We ran PBEsol on the (100) surface of MoRu4Al3 (I4/mmm) (6.4 Å film) and found that its calculated band gap is 0.0 eV.
When Ti2CO (110) (I4_1/amd) (9.0 Å film) is calculated with HSE06, the calculated band gap is 0.0 eV.